DFT results

Within r²SCAN, the Si 2p core level of BaO₇Si₂Zn₂ [Cmcm, orthorhombic] (reference: silicon, in space group 227) is found to have a binding energy EB (E_VBM = 0) of 99.54 eV, a core-level shift (CLS) of 0.75 eV, a ΔBE (initial-state contribution) of -1.50 eV and a BE shift due to core-hole screening of 2.25 eV.
4H-CSi was studied in r²SCAN, where its Frohlich mass (hole) equals 1.3 m_e and its Fröhlich effective mass for electrons equals 0.37 m_e.
Within r²SCAN, Nd(HCO2)3 [R3m] is found to have a one-dimensional r.m.s. amplitude of vibration of neodymium atoms at 0 K of 0.033 Å, a one-dimensional r.m.s. amplitude of vibration of hydrogen atoms at 0 K of 0.149 Å, a one-dimensional r.m.s. amplitude of vibration of carbon atoms at 0 K of 0.063 Å and a one-dimensional r.m.s. amplitude of vibration of oxygen atoms at 0 K of 0.066 Å.
Within HSE, Sr3BiAs [Pmmn] is found to have a high-frequency dielectric constant ε∞ of 8.34, a n of 2.89, a double refraction of 0.052, a sub-bandgap reflectance of 0.236 and a clamped-ion polarisability of 30.4 Å³ per formula unit.